Computed values

TiSe2O6 in R3 by r²SCAN+rVV10 → theoretical max. energy gap near E_F 2.712 eV, theoretical HOMO-LUMO gap 2.712 eV
Mn2InTaO6 in R3, Tl at the In position (Tl_{In}), 1 in 4 by hybrid DFT (HSE06) → theoretical max. energy gap near E_F 2.689 eV, theoretical HOMO-LUMO gap 2.689 eV, total spin moment per cell 0.000 μ_B, highest spin magnetic moment among all atomic sites 4.400 μ_B
SrCuGaN in P4/nmm by PET-OMat-S (machine-learned potential) → Hill shear modulus 28.82 GPa, Hill Young's modulus E_H 76.69 GPa, C11 104.6 GPa, C12 52.81 GPa, C13 56.72 GPa, C33 147.9 GPa
LiMoOsAl in F-43m, neutral antisite Mo on the Os sublattice (Mo_{Os}), 32-atom cell by DFT (r2SCAN) → average outward displacement of the defect's nearest neighbors 0.018 Å, largest host-atom relaxation distance 0.018 Å
Ta2Nb4As3P3 in Imm2, neutral vacant Ta site (Va_{Ta}) (next to 2 As and 4 P), 48-atom cell, from the pure elements by DFT (PBEsol) → formation energy E_f 4.08 eV
Ta3VCr7Al in P3m1, neutral vacant Ta site (Va_{Ta}) (next to 1 Al, 12 Cr and 3 Ta), 36-atom cell by LAK → electronic density of states near the Fermi level (within about 0.4 eV) 0.810 states/eV per atom
2H-gold (11-20), 7.1 Å film by hybrid DFT (HSE06) (remark: doubtful: it includes the strain energy of another functional's geometry) → surface formation energy 0.94 J/m^2 [experimental value: Au (Fm-3m): mean surface energy = 1.4 J/m² (solid-vapor)]
Cs2Rb2HgBi2 in R-3m by DD-RSH-CAM → theoretical band gap 1.23 eV